Computed values

Crystal	Symmetry	Method	Remark	Result
ordered La₂TiMg₀.₅Zn₀.₅N	I4/mmm	DFT (PBEsol)	without LO-TO splitting	top zone-centre optical mode 610 cm-1
Lu	P63/mmc	DFT (r2SCAN)	-	DOS near E_F (about ±0.2 eV) 1.646 states/eV per atom; mean Fermi velocity ⟨v_F⟩ 3.036 10⁵ m/s; orientationally averaged unscreened plasma frequency 4.113 eV; bare in-plane plasma frequency ω_p,ab 3.420 eV; ω_p ∥ c 5.229 eV; product of resistivity and electron mean free path, averaged over directions 10.06 10⁻¹⁶ Ω m²